## BaSrRu2O6 [Fm-3m]
GGA-PBE results
total magnetic moment per atom: 0.4 μB per atom

## Pb2NbSnO6 [P4/mmm]
SevenNet-0 (machine-learned potential) results
remark: without LO-TO splitting
ω_max(Γ): 624 1/cm